Calculated properties

formula & symmetry & case & method & remark & compression modulus [GPa] \\
\hline
Hf3V5Zn2 & Amm2 & - & PET-OMat-S (machine-learned potential) & - & 113 \\
V$_{2}$CoIrSi$_{2}$ & No. 115 & - & SevenNet-0 (machine-learned potential) & - & 182 \\
Co$_{2}$Pt$_{2}$Fe & No. 44 & - & PET-OMat-S (machine-learned potential) & - & 174 \\
Al3Ga2N5 & I-4m2 & - & SevenNet-l3i5 (machine-learned potential) & - & 188 \\
CoTeBr & P3m1 & - & LDA & - & 36 \\
BeCd$_{6}$Se$_{5}$Te$_{2}$ & No. 160 & - & PET-MAD-S 1.6 (machine-learned potential) & - & 47 \\
AuCu3-type UPb$_{3}$ & No. 221 & - & HSE06 & not the ground state; doubtful: the cell isn't fully relaxed & 61 \\
TiPtAu$_{7}$ & No. 44 & - & PBEsol & doubtful: it relaxed to a cell whose proportions differ from the given one's by over 8% & 175 \\
Sc$_{2}$BiSe & No. 59 & - & PET-MAD-S 1.6 (machine-learned potential) & - & 66 \\
ZrPd$_{2}$In$_{5}$ & No. 139 & - & PET-OMat-S (machine-learned potential) & - & 80 \\
CsCl-type TiRu & - & - & AM05 & - & 238 \\
GaNi$_{2}$Al & No. 225 & - & LDA & - & 180 \\
Mo4V & I4/m & - & PET-OMat-S (machine-learned potential) & - & 239 \\
scandium phosphate (ScPO$_{4}$) & No. 63 & - & PBEsol & - & 97 \\
Ba3Zn2Pb2Ge2 & Cm & - & PBEsol & - & 40 \\
Ti$_{3}$TaNb$_{2}$GeSi$_{2}$ & No. 46 & - & PET-OMAD-S (machine-learned potential) & - & 163 \\
Ga$_{5}$As$_{4}$Sb & No. 166 & - & PET-OMAD-S (machine-learned potential) & - & 70 \\
wurtsalt ZnZrN$_{2}$ & No. 156 & - & HSE06 & - & 195 \\
L12 USn$_{3}$ & - & - & PBEsol & not the ground state & 82 \\
Al$_{5}$SeS$_{4}$ & No. 71 & lattice parameters set to Sc$_{5}$SeS$_{4}$ values & PET-OMAD-S (machine-learned potential) & - & 59 \\
Ti$_{3}$Co$_{8}$Al & No. 156 & - & MACE-MPA-0 (machine-learned potential) & - & 182 \\
Nb8Pt & Fmmm & - & r2SCAN & - & 193 \\
VZrCN & R3m & - & PET-OMAD-S (machine-learned potential) & - & 253 \\
C$_{22}$H$_{32}$Se$_{4}$ & No. 2 & - & rVV10 & - & 13 \\
LaMnTiGe$_{2}$ & No. 119 & - & LDA & - & 110 \\
V$_{5}$CoGe$_{2}$ & No. 115 & - & MACE-MPA-0 (machine-learned potential) & - & 178 \\
CoPt$_{3}$Fe$_{12}$ & No. 123 & - & PET-OMat-S (machine-learned potential) & - & 166 \\
LiHg$_{2}$GaTe$_{4}$ & No. 82 & - & r2SCAN & - & 34 \\
LaAu & No. 62 & - & PBEsol & - & 76 \\
Sc$_{4}$Sb$_{2}$SiP & No. 164 & - & MACE-MPA-0 (machine-learned potential) & - & 72 \\
Ga6N3PAs2 & P3m1 & - & PET-OMAD-S (machine-learned potential) & - & 98 \\
Nb$_{2}$Co$_{3}$Cu & No. 166 & - & HSE12 & - & 214 \\